Computed values

CHF3 on clean Si(100)-p(2×2) with buckled dimers, adsorbed without dissociation, 0.85/nm² by r²SCAN+rVV10 => closest nonbonded contact between adsorbate F and surface Si 3.39 Å, largest C-F bond length change, adsorbed minus free molecule 0.007 Å, largest C-H bond length change, adsorbed minus free molecule -0.001 Å
CF4 adsorbed on α-cristobalite SiO2(101) with 4.9 single silanols per nm², coverage 0.61 per nm², intact by r²SCAN+rVV10 => closest nonbonded contact between adsorbate F and surface Si 3.30 Å, largest C-F bond length change, adsorbed minus free molecule 0.001 Å